Computed values

first transition state for NH3-assisted hydrolysis of the Si–Ge bond in SiH(OH)2-GeH3 (SiGe cluster model) in aqueous solution, 3 further explicit waters, etchant at 1 mol/L, associative path; at this point: Si-O forms and H transfer
functional: ωB97M-V/SMD//B3LYP-D4
Wiberg bond index (WBI) for the Si-Ge bond to the departing group: 0.90
IAO charge on the central Si atom: 1.25 e
IAO charge q(Ge) of the leaving atom: 0.13 e
WBI(Si–O, forming): 0.33

solvated intermediate in oxidation of the Si-Ge bond of cluster SiF3-Ge(SiH3)3 (SiGe model) by H2O2 in aqueous solution, 3 further explicit waters, etchant at 1 mol/L, multistep oxidation; at this point: adduct
functional: ωB97M-V/SMD//B3LYP-D4
Wiberg bond index (WBI) for the Si-Ge bond to the departing group: 0.82
IAO charge on the central Si atom: 1.71 e
IAO charge q(Ge) of the leaving atom: -0.39 e
Wiberg bond order of the new Si–O bond: 0.52